| Formula | Symmetry | Functional | VB1–VB2 splitting [eV] |
|---|---|---|---|
| alpha-Ga2O3 | R-3c | DFT-r2SCAN | 0.06 |
| NaLiAl2Te4 | I-4 | r2SCAN+rVV10 | 0.19 |
| Cs2RbNp3O12 | R-3m, rhombohedral | DFT-r2SCAN | 0.24 |
| Cu6GeMoS8 | F-43m, cubic | DFT-r2SCAN | 0.00 |
| Na3SmY2S6 | C2/m | DFT-r2SCAN | 0.00 |
| K3Pm2SmTe6 | C2/m, monoclinic | r2SCAN+rVV10 | 0.00 |
| CsZnScS3 | Cmcm, orthorhombic | r2SCAN+rVV10 | 0.01 |
| Ba2HoSbO6 | Fm-3m, cubic | DFT-r2SCAN | 0.00 |
| LiP4N7 | C2/c | DFT-r2SCAN | 0.62 |
| LaAgSe2 | P-42_1m, tetragonal | r2SCAN+rVV10 | 0.34 |
| La2BiAs3 | Imm2, orthorhombic | r2SCAN+rVV10 | 0.05 |
| C16H30Si2 | P-1, triclinic | r2SCAN+rVV10 | 0.25 |
| Y2ZnTiO6 | P2_1/c, monoclinic | DFT-r2SCAN | 0.00 |
| Cs2NdTbS4 | P-3m1 | r2SCAN+rVV10 | 0.00 |
| C15H9Br3N2O2 | P1, triclinic | r2SCAN+rVV10 | 0.03 |
| Li4Bi2O5 | P-1, triclinic | DFT-r2SCAN | 0.22 |